Computed values

r2SCAN run on Fe₂ThGe₂ in I4/mmm, #139 (remark: the magnetic order is undecided) finished: size of the spin polarisation at Fermi level = 0.0 %